DFT results

monoclinic LuCd4O(BO3)3 (Cm), on the r2SCAN structure by G0W0 from r2SCAN, plus r2SCAN's shift by spin-orbit coupling → calculated electronic band gap 4.3 eV